Calculated properties

Q: What does rev-vdW-DF2//r2SCAN+rVV10 give for the reaction O-H* + Mn(EtCp)2 → O-Mn(EtCp)* + EtCpH (Mn(EtCp)2 = bis(ethylcyclopentadienyl)manganese) on methylated amorphous SiO$_2$ with 2.8 × 10¹⁴ Si-CH$_3$/cm² and 1.4 × 10¹⁴ OH/cm² (SiOCH model) (in-plane cell area 1.45 nm²) (remark: not checked against measurements; one patch of a glass that a learned potential made; the gas's spin state is unsure; the slab may have a lower form)?
A: The E(adsorbed products) − E(separated reactants) is -1.23 eV, the net reaction energy with reactants and products at infinite separation is -0.45 eV and the reaction energy from the separated reactants to the separated products, with the surface annealed is -0.59 eV.

Task: estimate the transition-state theory on optB88-vdW//r2SCAN+rVV10 result for the reaction [C6H6N]* + Ru(tmm)(CO)3 → [C6H6N]Ru(tmm)(CO)2* + CO (Ru(tmm)(CO)3 = tricarbonyl(trimethylenemethane)ruthenium) at a full inhibitor layer of aniline (bound by aniline → C6H6N* + H*; 1.7 per nm²), less one molecule per cell, on bare amorphous HfO$_2$ surface (1.19 nm² periodic slab, gas held at 10 Pa) (remark: not checked against measurements; an unconfirmed saddle; one patch of a glass that a learned potential made; the reference layer relaxed to a lower form; with estimated vibrations).
Answer: log10 k$_{fwd}$ (k$_{fwd}$ in s⁻¹, adsorbed reactant) at 250 °C -1.9

Q: What does transition-state theory on r2SCAN+rVV10 give for the reaction [C6H6N]* + HfCl4 → Cl* + [C6H6N]HfCl3* at a full inhibitor layer of aniline (bound by aniline → C6H6N* + ½ H2; 2.7 per nm²) on bare W(110) (1.48 nm² cell, gas at 10 Pa) (remark: not checked against measurements; from a constrained structure, not a true saddle; with estimated vibrations)?
A: The common logarithm of the rate coefficient for the reverse process (per second) at 250 °C is 8.0 and the log10(r$_{fwd}$ / s⁻¹) per site at 250 °C, reverse reaction neglected is 4.1.

Task: estimate the r2SCAN+rVV10 result for the reaction Hf(OiPr)4 → Hf(OiPr)3* + OiPr* (Hf(OiPr)4 = tetraisopropoxohafnium) at a full inhibitor layer of acetic acid (bound by AcOH → C2H3O2* + ½ H2; 6.7 per nm²), less one molecule per cell, on clean Cu(111) surface (in-plane cell area 1.48 nm²) (remark: not checked against measurements; the inhibitors move aside, over an unknown barrier).
Answer: transition-state energy referenced to the reactants at infinite separation 0.08 eV, activation barrier relative to the adsorbed state 0.99 eV, transition-state energy difference between the inhibited and uninhibited surfaces (inhibited − uninhibited, each at its best site) 1.52 eV and E(adsorbed products) − E(separated reactants) -0.15 eV

Q: What does optB88-vdW//r2SCAN+rVV10 give for the reaction Ru(acac)3 → C15H20O6Ru* + H* (by C-H scission; Ru(acac)3 = tris(acetylacetonato)ruthenium) at a full inhibitor layer of (dimethylamino)trimethylsilane (bound by SiMe3(NMe2) → SiC5H14N* + ½ H2; 1.9 per nm²) on bare Ru(0001) (1.57 nm² cell) (remark: not checked against measurements; an unconfirmed saddle; the inhibitors move aside, over an unknown barrier)?
A: The transition-state energy referenced to the reactants at infinite separation is -0.13 eV, the activation barrier relative to the adsorbed state is 1.08 eV and the transition-state energy difference between the inhibited and uninhibited surfaces (inhibited − uninhibited, each at its best site) is 2.58 eV.

Task: estimate the HSE06-D3(BJ)//r2SCAN+rVV10 result for the reaction Si3H8 → Si2H5* + SiH3* on p(2×2) asymmetric-dimer structure of clean Si$_{0.5}$Ge$_{0.5}$(100) (in-plane cell area 1.22 nm²) (remark: r2SCAN+rVV10 missed its lab check on barriers; a lower path may exist; one random arrangement of the alloy).
Answer: activation barrier relative to the adsorbed state 0.57 eV and transition-state energy referenced to the reactants at infinite separation -0.45 eV

Task: estimate the transition-state theory on r2SCAN+rVV10 result for the reaction [C6H6N]* + Ru(EtCp)(NC4H4) → EtCp* + [C6H6N]Ru(NC4H4) (Ru(EtCp)(NC4H4) = (ethylcyclopentadienyl)(pyrrolyl)ruthenium) at a full inhibitor layer of aniline (bound by aniline → C6H6N* + ½ H2; 4.5 per nm²) on clean (100)-oriented TiN surface (1.78 nm² periodic slab, gas held at 10 Pa) (remark: not checked against measurements; from a constrained structure, not a true saddle; its electronic state is in doubt; with estimated vibrations).
Answer: log10 of the prefactor of the reaction from the adsorbed state in s⁻¹ at 250 °C 13.1 and log10 k$_{fwd}$ (k$_{fwd}$ in s⁻¹, adsorbed reactant) at 250 °C -48.6